First-principles data

Formula & Symmetry & Functional & net magnetic moment μ [μB/atom] \\
\hline
CoO4Sb2 & P4_2/m & r²SCAN+U & 0.00 \\
F6GaLiPd & P-31c & r2SCAN & 0.00 \\
C4FeSc3 & Immm & r2SCAN & 0.06 \\
Ca2Mn3O8 & C2/m & r²SCAN+U & 0.69 \\